Simulation summary

Crystal, Space group, Functional, G [GPa], Elastic modulus [GPa]
cubic Co6PdPt, No. 225, DFT (PBEsol), 113, 292